Calculated properties

BaSrPt (space group R3m) | r2SCAN+rVV10 | theoretical density 5.66 g/cc | decomposition energy (negative if stable) 31 meV atom⁻¹ | energy of cohesion 4.07 eV/atom | D(EF) 0.37 per eV per atom